Calculated properties

CrRh3 in Pm-3m was studied in DFT-LDA, where its magnetic moment per atom equals 0.3 μB per atom.
Within r²SCAN, monoclinic nickel tungsten oxide (two-up, two-down spin sequence) is found to have a magnetic moment per atom of 0.0 μB per atom.